Computed values

Crystal & Space group & Case & Method & Remark & Result \\
\hline
BiCu$_3$SnS$_4$ & #156 & - & r2SCAN+rVV10 & - & volume 20 Å3/atom \\
Bi2IrO6 & R3 & - & r2SCAN & - & B$_0$ 62 GPa \\
Ba$_3$Zn$_2$O$_5$ & #14 & - & r2SCAN+rVV10 & - & E$_{form}$ -2.4 eV per atom \\
V$_5$Se$_6$ & #162 & - & r2SCAN+rVV10 & - & largest atom-resolved magnetic moment 2.23 Bohr magnetons; saturation magnetization 0.00 T; energy change from FM to the most stable non-FM ordering -93 meV per magnetic atom \\
(20-21) La$_2$NiGa$_3$ surface & #191 & ISPIN = 1 & r2SCAN & - & E$_{surf}$ 1.0 J/m^2 \\
FeNiSbAs & P21/m & (001) surface & r2SCAN & - & E$_{surf}$ 0.8 J/m^2 \\
(110) Ti$_4$VTe$_4$ surface & #87 & - & r2SCAN+rVV10 & - & E$_{surf}$ 0.5 J/m^2 \\
CaGa$_5$Si$_3$ & #12 & - & r2SCAN & - & mass per unit volume 4.32 g/cm³; decomposition energy (negative if stable) 48 meV/atom; E$_{coh}$ 3.55 eV per atom; electronic DOS g(E$_F$) 0.19 per eV per atom \\
La$_2$FeVO$_6$ & #14 & - & r2SCAN+U & - & volume 12 Å3/atom \\
(001) Mn$_2$MoO$_5$ surface & #141 & - & r2SCAN+U & - & E$_{surf}$ 0.4 J/m^2 \\
MoNi$_4$P & #11 & - & r2SCAN & the magnetic order is undecided & largest atom-resolved magnetic moment 0.81 Bohr magnetons; saturation magnetization 0.25 T; absolute spin polarisation at the Fermi level 40 %; energy change from FM to the most stable non-FM ordering 0.0 meV per magnetic atom \\
Hf$_2$TiO$_6$ & #150 & - & r2SCAN & - & magnetic moment per atom 0.0 μB/atom \\
Co$_9$B & #63 & - & r2SCAN & the magnetic order is undecided & largest atom-resolved magnetic moment 2.09 Bohr magnetons; saturation magnetization 1.83 T; absolute spin polarisation at the Fermi level 68 %; energy change from FM to the most stable non-FM ordering 1 meV per magnetic atom \\
LaCuSb$_2$O$_5$ & #7 & - & r2SCAN+rVV10 & - & computed E$_g$ 1.1 eV \\
(101) Mn$_5$BeB$_2$ surface & #140 & - & r2SCAN & - & electron work function 4.2 eV \\
Al2GeSb2 & I41md & - & r2SCAN+rVV10 & - & mass per unit volume 4.39 g/cm³; decomposition energy (negative if stable) 70 meV/atom; E$_{coh}$ 3.55 eV per atom \\